| Compound | Space group | Case | Method | Near-Fermi-level density of states (DOS, window half-width ≈ 0.4 eV) [states/eV per atom] |
|---|---|---|---|---|
| TiHfCN | R3m | O substituting for N, 25% O | optB88-vdW | 0.325 |